First-principles data

GGA-PBE gives CsScSn2S6 (C2/m) a ΔH_f of -0.98 eV/atom.
r²SCAN predicts that rhombohedral BeCm₂TiO₆ (R3, no. 146) has a ΔH_f of -3.29 eV/atom.
r²SCAN predicts that Li8Sb2O8(O2) (Pc) has a ΔH_f of -1.91 eV/atom.
r²SCAN+rVV10 gives CaBePH (P3m1) a ΔH_f of -0.91 eV/atom.
r²SCAN+rVV10 predicts that rhombohedral KScO₂ (R3̄m, no. 166) has a ΔH_f of -3.09 eV/atom.
r²SCAN predicts that monoclinic Sr₂RhNbO₆ (P2₁/m, no. 11) has a ΔH_f of -2.66 eV/atom.
r²SCAN predicts that monoclinic Sr₂MgWO₆ (strontium magnesium tungstate) (C2/m, no. 12) has a ΔH_f of -3.02 eV/atom.
r²SCAN gives rhombohedral GaPaCl₆ (R3, no. 146) a ΔH_f of -1.80 eV/atom.